DFT results

r²SCAN+rVV10 on rescaled r²SCAN geometries run on intermetallic Ni₂Al₃ in P3̄m1, no. 164, bound N–vacancy pair, with the vacancy on the Al site,, the lowest of the inequivalent Al sites (remark: not checked against measurements; the lowest interstitial has a host atom off its site, which may take a high barrier to reach; in the undisturbed crystal it would dissolve less, bind to vacancies more strongly and perhaps move faster; includes the vacancy's move to another kind of site) finished: base-10 logarithm of the number of vacancies per host atom needed to bind half of the nitrogen atoms at 100 °C = -12.3, base-10 logarithm of the number of vacancies per host atom needed to bind half of the nitrogen atoms at 400 °C = -6.6, base-10 logarithm of the number of vacancies per host atom needed to bind half of the nitrogen atoms at 800 °C = -4.0
one-shot HSE06 on r²SCAN+rVV10 orbitals and geometries run on free-standing (1̄11) slab of monoclinic (P21/c) Hf₀.₅Zr₀.₅O₂ with 6 cation layers, Hf and Zr in alternate planes, bare, doped with 2 Sm for Hf and 1 O vacancy per 44 Å² cell, dopants in the outermost cation layer (remark: the same calculation in r2SCAN+rVV10 missed its lab check) finished: dopant segregation energy referenced to the mid-film site, negative when segregation is favored = -1.226 eV per Sm
DFT (r2SCAN) run on aluminum arsenide (AlAs) in F4̄3m, no. 216, Al-site Mn in the core of the 90° Al-core Shockley partial, Burgers vector 1/6⟨112⟩, line along ⟨110⟩, glide plane (111), core structure: glide set, with the double-period reconstruction, one defect per 16.1 Å of line (remark: not checked against measurements) finished: (+1/0) transition level above the bulk valence band maximum for the defect in bulk material = 0.06 eV, (0/-1) transition level above the bulk valence band maximum for the defect in bulk material = 0.38 eV
PBEsol on HSE06 geometries run on cubic In₂O₃, Os_In center, charge +3, spin 1, on the In site with 6 O at a mean 2.19 Å, about C2 symmetry, nucleus: In with 6 O at 2.13 to 2.41 Å, 3.43 Å from the atom with the most spin, mean of 2 alike (remark: the isotropic part lacks core polarization) finished: ¹¹⁵In isotropic hyperfine constant = 83.8 MHz, axial component of the ¹¹⁵In hyperfine tensor, (A∥ − a_iso)/2 = 2.18 MHz
ωB97M-V/C-PCM//B3LYP-D4 run on the aqueous cleavage of the Si-N bond of Si(NH2)2(OH)-NHSiH3 (a cluster model of silicon nitride) by HF2⁻, 1 further explicit water, etchant at 1 mol/L, associative path (remark: this method missed its lab check; with so few waters the separated reactants lie too high, so the etchant seems too reactive) finished: free energy of adduct intermediate IM3 with respect to the isolated reactants at 25 °C = 61.9 kJ mol⁻¹, ΔG_TS4 relative to the sum of the isolated reactants (Si-N scission, T = 25 °C) = 63.9 kJ mol⁻¹, product-complex free energy at 25 °C, referenced to the free reactants = -24.8 kJ mol⁻¹
rev-vdW-DF2//r²SCAN+rVV10 run on (001) SnF₄, reaction Sn(NMe2)2* + F* + Ga(NMe2)3(g) → Sn(NMe2)3* + GaF(NMe2)2(g) at a top Sn atom (originally bonded to 6 F), 1.65 nm² cell (remark: not checked against measurements; a state may be metastable) finished: reaction energy for uptake of the ligand = -0.26 eV
ωB97X-D3(BJ) run on gas-phase ligand exchange CoCl2 + SiH3N(CH3)2 → Co(N(CH3)2)Cl + SiH3Cl finished: length of the reacting Co–Cl bond in the first reactant = 2.09 Å, Mayer bond index for the Co-Cl bond that reacts in the first reactant = 1.13, net charge on the Co atom in reactant 1 by Hirshfeld partitioning = 0.44 e, d(Si–N) of the reacting bond in the second reactant = 1.72 Å, Si–N Mayer bond order in the second reactant (reacting bond) = 1.11, Hirshfeld charge of the silicon atom in the second reactant = 0.34 e
DFT (PBEsol) run on interfacial Zr in the Cu(111)/TaN(111) coincidence cell (rocksalt TaN terminated by Ta), one solute atom per 0.72 nm², matched at 13:9 surface cells, rotated by 13.9°, TaN strained by -2.3% and -2.3% (remark: not checked against measurements; an idealized interface, with no sites tried inside the TaN; the partner has distorted) finished: lowest segregation energy, referenced to a substitutional site in bulk Cu (negative values favour segregation) = -0.37 eV
RPBE//r²SCAN+rVV10 run on (100) silicon with a 2×1 dimer reconstruction and every dimer atom singly I-terminated, etch step (*Si)2(*SiI)SiI + F2(g) → (*Si)2SiIF + *SiIF (F2 breaking the Si-Si dimer bond), 1.18 nm² cell (remark: not checked against measurements; includes the strain of a crowded layer) finished: energy of reaction from isolated reactants to product at the most favorable site sampled = -5.74 eV
HSE06 ΔSCF on r²SCAN geometries run on wurtzite AlN in P63mc, Li on Al's site next to Ti on Al's site, charge -1, atom: N with 1 Ti at 1.83 Å, 2 Al at 1.86 Å and 1 Li at 2.12 Å, 1.8 Å from the defect (remark: such values missed their lab check) finished: N 1s binding energy shift with respect to the pristine bulk = -0.88 eV
r²SCAN + T-matrix and Boltzmann transport run on β-Si₃N₄, Pb_Si center, neutral, 1e20 defects/cm³, averaged over directions (remark: this method missed its lab check; this method makes the pure crystal's conductivity far too high) finished: phonon thermal conductivity at 200 K = 63.2 W m⁻¹ K⁻¹, phonon thermal conductivity at 400 K = 45.8 W m⁻¹ K⁻¹, phonon thermal conductivity at 600 K = 35.9 W m⁻¹ K⁻¹
DFT (r2SCAN) run on Mn-for-Si substitution at the Σ11 (113)[11̄0] symmetric tilt grain boundary in cubic fluorite-type NiSi₂, one solute atom per 0.72 nm² (remark: not checked against measurements; the cut leaves faces that lie above the crystal's plain ones) finished: Rice-Wang change in work of separation per solute atom, solute left in its as-cleaved position (negative if embrittling) = 1.52 eV, change in work of separation per unit area (solute left in its as-cleaved position) = 0.34 J m⁻², E(solute at its as-cleaved free-surface site) − E(solute substituted in bulk NiSi₂) = 1.09 eV